We ran rev-vdW-DF2 on HCOOH* → COOH* + H* on ethylbenzene-precovered Ru(10-15) (1.8 molecules/nm²) (1.69 nm² cell, PhEt: ethylbenzene) (remark: this method missed its lab check on clean surfaces' barriers; any barrier to entering the layer is left out; the saddle is mainly another motion than the bond's breaking) and found that its transition-state energy relative to the gas-phase reactant is -1.10 eV.
We ran RPBE//rev-vdW-DF2 on the surface reaction RhF$_6$_ads → RhF$_5$_ads + F_ads on Rh(111) with 5.0 × 10¹⁴ cm⁻² of preadsorbed C$_2$H$_5$ (simulation cell of 1.01 nm² in the surface plane) (remark: any barrier to entering the layer is left out) and found that its transition-state energy relative to the gas-phase reactant is -1.48 eV.
We ran optB88-vdW//rev-vdW-DF2 on *CH$_3$CH$_2$I → *CH$_2$CH$_2$I + *H on Mo(110) predosed with oxygen to 10.7 atoms nm⁻² (simulation cell of 1.12 nm² in the surface plane) (remark: the same calculation in rev-vdW-DF2 missed its lab check on clean surfaces' barriers; the layer has a lower arrangement that the search missed; the barrier may be too high, as the path starts above the reactants' lowest state; the layer rearranges into a higher form than its reference, and a lower one may exist; any barrier to entering the layer is left out; further bonds break past the saddle) and found that its transition-state energy relative to the gas-phase reactant is 0.00 eV.
We ran r2SCAN+rVV10//rev-vdW-DF2 on NH$_3$* → NH$_2$* + H* on EtCp-precovered Ir(211) (1.6 EtCp/nm²) (simulation cell of 1.82 nm² in the surface plane) (remark: the same calculation in rev-vdW-DF2 missed its lab check on clean surfaces' barriers; any barrier to entering the layer is left out) and found that its transition-state energy relative to the gas-phase reactant is -0.34 eV.